Calculated properties

TiCoNiAl in P4mm by PET-OMat-S (machine-learned potential) → C44 83.13 GPa, polycrystalline Poisson's ratio ν (Hill average) 0.334, longitudinal wave speed cL in a polycrystal 6.095 km s⁻¹, polycrystalline shear wave velocity 3.044 km s⁻¹, θD from the mean sound velocity 435.3 K